Calculated properties

According to HSE06 hybrid DFT, a nearest-neighbor P_Si–B_Si pair in alpha-quartz silica (charge -1, spin 1/2, about C1 symmetry, nucleus: O with 1 P at 1.61 Å and 1 Si at 1.62 Å, 1.61 Å from the atom with the most spin, the higher in isotropic coupling's size of 2 such) (remark: this charge is never the stable one) has an isotropic ¹⁷O hyperfine coupling a of -25.3 MHz, an axial ¹⁷O hyperfine coupling b (A∥ = a + 2b) of -4.73 MHz, a quadrupole coupling eQVzz/h of ¹⁷O of -7.61 MHz, a field-gradient asymmetry η of 0.40, a net spin on the atom (in its Voronoi cell) of 0.029 electrons and a net s spin on the atom (in its PAW sphere) of 0.003 electrons.